Simulation summary

Pd on AlGaN2(0001) | DFT (r2SCAN) | interfacial energy: 0.02 J/m²
InGaAs2(110) with a VNi2Ga overlayer | DFT (r2SCAN) | interfacial energy: 0.81 J/m²
AlN(10-10) with a HfIr3 overlayer | DFT (r2SCAN) | interfacial energy: 2.28 J/m²
NiGa on CdTe(110) | DFT (r2SCAN) | interfacial energy: 1.01 J/m²
6H-SiC(000-1) with a V3B2 overlayer | DFT (r2SCAN) | interfacial energy: 2.69 J/m²
HfGa2 on ZnS(001) | DFT (r2SCAN) | interfacial energy: -0.01 J/m²
AlN(0001) with a CrB overlayer | DFT (r2SCAN) | interfacial energy: 3.54 J/m²
Si(110) with a C49-TiSi2 overlayer, with Te segregated at the interface | DFT (r2SCAN) | interfacial energy: 1.44 J/m²
Si(100) with a Lu3Si5 overlayer, with Al segregated at the interface | DFT (r2SCAN) | interfacial energy: 0.79 J/m²
Si(111) with a Gd3Si5 overlayer, with Ca segregated at the interface | DFT (r2SCAN) | interfacial energy: -0.25 J/m²
Si(110) with an ErSi overlayer, with Sb segregated at the interface | DFT (r2SCAN) | interfacial energy: 0.99 J/m²
InAlAs2(110) with a TaB2 overlayer | DFT (r2SCAN) | interfacial energy: 1.48 J/m²
GaP(110) with a WSi2 overlayer | DFT (r2SCAN) | interfacial energy: 1.72 J/m²
ZnSe(001) with a Ti3Cu4 overlayer | DFT (r2SCAN) | interfacial energy: -0.23 J/m²
VPt on AlN(10-10) | DFT (r2SCAN) | interfacial energy: 2.33 J/m²
GaN(10-10) with a ZrMo2 overlayer | DFT (r2SCAN) | interfacial energy: 0.56 J/m²
Zr3Cu4Si2 on InAlP2(110) | DFT (r2SCAN) | interfacial energy: 0.37 J/m²
β-Ga2O3(100) with a TiSb overlayer | DFT (r2SCAN) | interfacial energy: -1.48 J/m²
V2C on diamond(110) | DFT (r2SCAN) | interfacial energy: 3.81 J/m²
β-Ga2O3(100) with a ScIn3 overlayer | DFT (r2SCAN) | interfacial energy: -3.67 J/m²
CdZnTe2(110) with a Re3B overlayer | DFT (r2SCAN) | interfacial energy: 1.98 J/m²
GaSb(100) with a Pb overlayer | DFT (r2SCAN) | interfacial energy: 0.42 J/m²
ZrCo2 on ZnO(0001) | DFT (r2SCAN) | interfacial energy: -2.97 J/m²
SiGe(100) with an ErGa2 overlayer | DFT (r2SCAN) | interfacial energy: 0.41 J/m²